formula  space group  theory  remark  result
Ti3AuC2  P63/mmc, hexagonal  DFT (r2SCAN)  -  elastic constant C11 357 GPa; elastic constant C12 116 GPa; elastic constant C13 102 GPa; elastic constant C33 352 GPa; elastic constant C44 61.7 GPa
YScAu2  P4/mmm, tetragonal  DFT (r2SCAN)  -  worst-axis resistivity scaling figure of merit ρ0 × λ 17.3 ×10⁻¹⁶ Ω m²
ScAlSi2  I-4m2, tetragonal  DFT (r2SCAN)  -  reflectance at 450 nm 66 %; reflectance at 550 nm 61 %; reflectance at 633 nm 64 %; reflectance at 650 nm 64 %
CsRbBi2O4  C2  DFT (r2SCAN)  -  6p orbital population per Bi atom (occupied states) 1.6; occupied Bi 6p band center relative to the valence band maximum -2.88 eV; 2p orbital population per O atom (occupied states) 5.1; occupied O 2p band center relative to the valence band maximum -1.85 eV
Cd2PtO4  Pbam  r²SCAN + spin-orbit coupling  -  energy separation of the spin-split valence bands 0.00 meV; linear spin-splitting coefficient for holes 0.00 eV Å; SOC-induced conduction-band spin splitting 0.00 meV; conduction band spin splitting parameter αc 0.00 eV Å
Sr2IrSbN  P4/mmm, tetragonal  r²SCAN+rVV10  -  absorption cross section per unit volume of a small sphere in water from 400 to 700 nm 21 μm²/μm³; absorption cross section per unit volume of a small sphere in water from 700 to 1350 nm 6.5 μm²/μm³
Ti5WAl2  I4/mmm, tetragonal  DFT (r2SCAN)  -  worst-axis resistivity scaling figure of merit ρ0 × λ 30.0 ×10⁻¹⁶ Ω m²
HoRuSi  Pnma, orthorhombic  DFT (r2SCAN)  -  reflectance at 450 nm 45 %; reflectance at 550 nm 46 %; reflectance at 633 nm 50 %; reflectance at 650 nm 50 %
Y7Au2S2  Imm2  DFT (r2SCAN)  metallic, and in good metals electrons carry most of the heat  Pugh's ductility index (B/G) 1.95; longitudinal speed of sound 4.18 km/s; transverse sound velocity 2.31 km/s; Debye-averaged speed of sound 2.57 km/s; Debye temperature TD 261 K; minimum lattice contribution to the thermal conductivity 0.57 W/m·K
Fr2TlCl3  R-3c, rhombohedral  r²SCAN+rVV10  -  calculated Eg^dir 3.98 eV; calculated band gap with SOC 3.31 eV; calculated smallest direct gap including spin–orbit coupling (SOC) 3.31 eV
EuSi2  I41/amd  DFT (r2SCAN)  -  highest spin moment in any atom-centred sphere 6.73 Bohr magnetons
GdPdSb2  P4/nmm, tetragonal  DFT (r2SCAN)  -  d ln M/d ln V 0.02; bulk modulus 72.3 GPa
Ac2Sc2Ge2C  I4/mmm  DFT (r2SCAN)  -  density of states at the Fermi level with spin-orbit coupling 0.07 per eV per atom
La3AsS5Br2  Cc, monoclinic  r²SCAN+rVV10  -  formation enthalpy -2.0 eV/atom
La3Rh2In4  P-6, hexagonal  DFT (r2SCAN)  -  CIELAB lightness 79; a* coordinate in CIELAB color space -1; color parameter b* 4; C*ab 4
MgFeVMo3O14  P21, monoclinic  r²SCAN+U  -  mean atomic volume 15 Å³ per atom